Calculated properties

SbP₂ [C2/m] by r²SCAN+rVV10 → ε2^inter(3 eV) 9.6, ε2^inter(5 eV) 14
Sr₂Pt₅Au₅ [Pmmm] by DFT-r2SCAN → ε2^inter(3 eV) 11, ε2^inter(5 eV) 4.7
Cu₅SeS₂ [I4/mmm] by r²SCAN+rVV10 → ε2^inter(3 eV) 12, ε2^inter(5 eV) 7.5
YTi₂Pt₉ [P4/mmm] by DFT-r2SCAN → ε2^inter(3 eV) 30, ε2^inter(5 eV) 8.2